{"formula": "Cs2SnH6", "sg": "P-3m1, trigonal", "xc": "HSE", "computed band gap [eV]": 2.53}
{"formula": "Ru3Al5", "sg": "Cmm2", "xc": "GGA-PBEsol", "remark": "doubtful: it relaxed to a cell whose proportions differ from the given one's by over 8%", "computed band gap [eV]": 0.00}
{"formula": "Al2NP", "sg": "Pmc21, orthorhombic", "case": "P = 12 GPa", "xc": "DD-RSH-CAM", "computed band gap [eV]": 1.48}
{"formula": "BiSbS2Te", "sg": "Cm", "xc": "r2SCAN0", "computed band gap [eV]": 1.38}